{"formula": "monoclinic hafnium oxide", "case": "substitutional magnesium on the hafnium site complexed with substitutional tungsten on the hafnium site, ground-state structure at each charge state q", "xc": "r2SCAN", "remark": "not checked against measurements", "transition level above valence band (-1/-2) [eV]": 3.31, "pressure coefficient of the transition level's height above the valence band (-1/-2) [meV/GPa]": 22, "pressure coefficient of the transition level's depth below the conduction band (-1/-2) [meV/GPa]": -17}